- BaZr$_{0.5}$Ti$_{0.5}$O$_{3}$/LaSc$_{0.75}$Lu$_{0.25}$O$_{3}$ heterojunction, (001) orientation, at the in-plane lattice constant of BaSnO$_{3}$: a dielectric-dependent hybrid+SOC (remark: the hole barrier from the first layer into the second missed its lab check) valence band lineup (BaZr$_{0.5}$Ti$_{0.5}$O$_{3}$ measured from LaSc$_{0.75}$Lu$_{0.25}$O$_{3}$) -0.022 eV
- AlGaN (18.75% Al)/InAlN (31.25% In) heterojunction, (10−10) orientation, at the in-plane lattice constant of GaN: HSE06+SOC (remark: this method failed a lab check: barrier for holes) valence band lineup (Al$_{0.1875}$Ga$_{0.8125}$N measured from In$_{0.3125}$Al$_{0.6875}$N) 0.101 eV
- GaN/In$_{0.375}$Al$_{0.5}$Ga$_{0.125}$N heterojunction, (0001) orientation, at the in-plane lattice constant of ZnO: HSE06+SOC (remark: this method failed a lab check: barrier for holes) valence band lineup (GaN measured from In$_{0.375}$Al$_{0.5}$Ga$_{0.125}$N) 0.105 eV
- GaN/InGaN (12.5% In) heterojunction, (0001) orientation, at the in-plane lattice constant of GaN: HSE06+SOC (remark: this method failed a lab check: barrier for holes) valence band lineup (GaN measured from In$_{0.125}$Ga$_{0.875}$N) -0.154 eV
- GaN/In0.1875Ga0.8125N on ZnO(0001): HSE06+SOC (remark: this method failed a lab check: barrier for holes) valence band lineup (GaN measured from In$_{0.1875}$Ga$_{0.8125}$N) -0.101 eV
- InGaN (6.25% In)/InAlN (37.5% In) heterojunction, (0001) orientation, at the in-plane lattice constant of In$_{0.375}$Al$_{0.625}$N: HSE06+SOC (remark: this method failed a lab check: barrier for holes) valence band lineup (In$_{0.0625}$Ga$_{0.9375}$N measured from In$_{0.375}$Al$_{0.625}$N) 0.229 eV
- InAlN (18.75% In)/AlGaN (12.5% Al) heterojunction, (0001) orientation, at the in-plane lattice constant of GaN: HSE06+SOC (remark: this method failed a lab check: barrier for holes) valence band lineup (In$_{0.1875}$Al$_{0.8125}$N measured from Al$_{0.125}$Ga$_{0.875}$N) -0.275 eV
- Al0.6875Ga0.3125N/In0.25Al0.75N on GaN(0001): HSE06+SOC (remark: this method failed a lab check: barrier for holes) valence band lineup (Al$_{0.6875}$Ga$_{0.3125}$N measured from In$_{0.25}$Al$_{0.75}$N) -0.091 eV